monoclinic Li$_{2}$GeSeTe (P2$_{1}$/m, #11) was studied in SevenNet-0 (machine-learned potential), where its energy of formation equals -0.71 eV per atom.
Within AM05, monoclinic ZrPd$_{4}$Pt$_{4}$ (Cm, #8) (remark: doubtful: it includes the strain energy of another functional's geometry) is found to have an energy of formation of -0.48 eV per atom.
rhombohedral Mg$_{4}$SnS$_{4}$Te (R3m, #160) was studied in HSE06, where its energy of formation equals -1.18 eV per atom.
GeSiC (Cm) was studied in GAM, where its energy of formation equals 0.51 eV per atom.
Within PBEsol+SOC, cubic CdAgRhH$_{6}$ (F-43m, #216) (remark: doubtful: it includes the strain energy of another functional's geometry) is found to have an energy of formation of 0.03 eV per atom.
Within RPA@r2SCAN, Ti3AlB (Pm-3m) is found to have an energy of formation of -0.40 eV per atom.
Within PET-OMat-S (machine-learned potential), BaAgAl6 (P4/mmm) is found to have an energy of formation of -0.16 eV per atom.
Within PBEsol, orthorhombic InAlB$_{2}$Sb$_{3}$P (Pmm2, #25) is found to have an energy of formation of 0.26 eV per atom.
Ag5AuIn2 (I4/mmm) was studied in PBEsol, where its energy of formation equals -0.08 eV per atom.
tetragonal CuGa$_{3}$P$_{2}$S$_{2}$ (P-4m2, #115) was studied in SG4, where its energy of formation equals -0.45 eV per atom.
monoclinic HgMgZnS$_{3}$ (Cm, #8) was studied in LDA (remark: doubtful: it includes the strain energy of another functional's geometry), where its energy of formation equals -0.85 eV per atom.
Within N12, orthorhombic In$_{3}$PAs$_{2}$ (Pmm2, #25) is found to have an energy of formation of -0.16 eV per atom.